First-principles data

hexagonal Bi2 Pt1 Sr6 (P-62m, hexagonal), substitutional hafnium on the strontium site (11-fold site), 1/18 substitution | HSE | energy of substitution: 2.38 eV
Co2ZrSi2 (I4/mmm), Au substituting for Co, 1 in 10 | AM05 (remark: doubtful: it includes the strain energy of another functional's geometry) | energy of substitution: 1.63 eV